formula & system & theory & remark & result \\
\hline
aqueous-phase HF2⁻ + Si(OH)3-SiH2CH3 step cleaving the Si-Si bond (cluster representation of carbon-doped silicon) & 3 further explicit waters, etchant at 1 mol/L, an alternative to the lowest path found, associative path & ωB97M-V/SMD//B3LYP-D4 & this method missed its lab check & Gibbs energy barrier at 25 °C (largest rise from the reactants or any minimum reached first) 85.6 kJ/mol \\
the aqueous cleavage of the Ge-O bond of GeH3-OH by water & 3 further explicit waters, in pure water, associative path & DLPNO-CCSD(T)/CBS//B3LYP-D4 plus ωB97M-V/SMD solvation & this method missed its lab check & Gibbs energy barrier at 25 °C (largest rise from the reactants or any minimum reached first) 114.7 kJ/mol; log10 of the Eyring rate per bond in s⁻¹ (25 °C, in pure water) -7.3 \\
the aqueous oxidation of the Si-Si bond of Si(OH)3-Si(SiH3)(GeH3)2 (a cluster model of SiGe) by peracetic acid & 3 further explicit waters, etchant at 1 mol/L, multistep oxidation & ωB97M-V/C-PCM//B3LYP-D4 & this method missed its lab check & Gibbs energy barrier at 25 °C (largest rise from the reactants or any minimum reached first) 80.5 kJ/mol; log10 of the Eyring rate per bond in s⁻¹ (25 °C, 1 mol/L of etchant) -1.3 \\
the aqueous cleavage of the Mo-O bond of MoO2(OH)-OMoO2OH (a cluster model of MoO3) by H3PO4 & 1 further explicit water, etchant at 1 mol/L, a path on which the metal first binds the new group & PBE0-D3(BJ)/SMD//B3LYP-D4 & this method missed its lab check; the metal has fewer neighbors than in many solids, so may react far more easily than its film; the metal may hold too few waters; ωB97M-V's barriers on metals are below measured ones; forms with a further bridge, which can be much lower, were left out & Gibbs energy barrier at 25 °C (largest rise from the reactants or any minimum reached first) 21.0 kJ/mol; log10 of the Eyring rate per bond in s⁻¹ (25 °C, 1 mol/L of etchant) 9.1 \\
aqueous oxidation of the Si-Sb bond of Si(OH)3-SbH2 (a cluster model of antimony-doped silicon) by H2O2 & 3 further explicit waters, etchant at 1 mol/L, an alternative to the lowest path found, multistep oxidation & ωB97M-V/C-PCM//B3LYP-D4 & this method missed its lab check; rough, as a constrained structure stands in for a saddle; probably too high, as this functional overestimates saddles with a long O-O bond & Gibbs energy barrier at 25 °C (largest rise from the reactants or any minimum reached first) 119.7 kJ/mol \\
the aqueous cleavage of the Si-N bond of Si(NH2)F2-N(SiH3)2 (a cluster model of silicon nitride) by H2F3⁻ & 3 further explicit waters, etchant at 1 mol/L, associative path & r2SCAN-D4/SMD//B3LYP-D4 & this method missed its lab check; ωB97M-V's Si-N barriers are far below those from measured etch rates & Gibbs energy barrier at 25 °C (largest rise from the reactants or any minimum reached first) 25.4 kJ/mol; log10 of the Eyring rate per bond in s⁻¹ (25 °C, 1 mol/L of etchant) 8.4 \\
cleavage of the Mo–O bond by aqueous OH⁻ in the MoO2(OH)-OMoO2OH cluster model of MoO3 & 1 further explicit water, etchant at 1 mol/L, hydrolysis & PBE0-D3(BJ)/SMD//B3LYP-D4 & this method missed its lab check; the metal has fewer neighbors than in many solids, so may react far more easily than its film; the metal may hold too few waters; with so few waters the barrier may be far off; ωB97M-V's barriers on metals are below measured ones; forms with a further bridge, which can be much lower, were left out & Gibbs energy barrier at 25 °C (largest rise from the reactants or any minimum reached first) 21.7 kJ/mol; log10 of the Eyring rate per bond in s⁻¹ (25 °C, 1 mol/L of etchant) 9.0 \\
reaction of the F⁻ anion with GeH2(SiH3)–SiH3 (model compound for SiGe) that cleaves the Ge–Si linkage in water & no further explicit waters, etchant at 1 mol/L, direct path with no adduct & ωB97M-V/C-PCM//B3LYP-D4 & this method missed its lab check; rough, as its top isn't a saddle; with so few waters the barrier may be far off; ωB97M-V's barriers for Ge and SiGe are far above those from measured etch rates & Gibbs energy barrier at 25 °C (largest rise from the reactants or any minimum reached first) 97.2 kJ/mol; log10 of the Eyring rate per bond in s⁻¹ (25 °C, 1 mol/L of etchant) -4.2 \\
aqueous Ge-O scission with HF as the etching species (Ge(OH)-OGeOH cluster for GeO) & 3 further explicit waters, etchant at 1 mol/L, a second alternative to the lowest path found, associative path & PBE0-D3(BJ)/SMD//B3LYP-D4 & this method missed its lab check; rough, as a constrained structure stands in for a saddle & Gibbs energy barrier at 25 °C (largest rise from the reactants or any minimum reached first) 28.3 kJ/mol \\
the aqueous cleavage of the Si-H bond of Si(SiH3)2(OH)-H (a cluster model of silicon) by HF with H3O⁺ & 3 further explicit waters, etchant at 1 mol/L, its parts already together, associative path & DLPNO-CCSD(T)/CBS//B3LYP-D4 plus ωB97M-V/SMD solvation & this method missed its lab check & Gibbs energy barrier at 25 °C (largest rise from the reactants or any minimum reached first) 74.6 kJ/mol; log10 of the Eyring rate per bond in s⁻¹ (25 °C, 1 mol/L of preassociated etchant) -0.3 \\
attack of aqueous F⁻, accompanied by NH4⁺, on SiCN (modeled by the Si(CH3)3-NHSiH3 cluster) with rupture of the Si–N bond & 3 further explicit waters, etchant at 1 mol/L, its parts already together, associative path & ωB97M-V/SMD//B3LYP-D4 & this method missed its lab check; ωB97M-V's Si-N barriers are far below those from measured etch rates & Gibbs energy barrier at 25 °C (largest rise from the reactants or any minimum reached first) 70.3 kJ/mol; log10 of the Eyring rate per bond in s⁻¹ (25 °C, 1 mol/L of preassociated etchant) 0.5 \\
the aqueous cleavage of the Zr-N bond of Zr(OH)3-NHZr(OH)3 (a cluster model of the oxidised surface of a nitride of Zr) by H3PO4 & 3 further explicit waters, etchant at 1 mol/L, a path on which the metal first binds the new group & LC-ωPBE-D3(BJ)/SMD//B3LYP-D4 & this method missed its lab check; the metal has fewer neighbors than in many solids, so may react far more easily than its film; the metal may hold too few waters; ωB97M-V's barriers on metals are below measured ones; forms with a further bridge, which can be much lower, were left out & Gibbs energy barrier at 25 °C (largest rise from the reactants or any minimum reached first, even off the path) 67.5 kJ/mol; log10 of the Eyring rate per bond in s⁻¹ (25 °C, 1 mol/L of etchant) 1.0 \\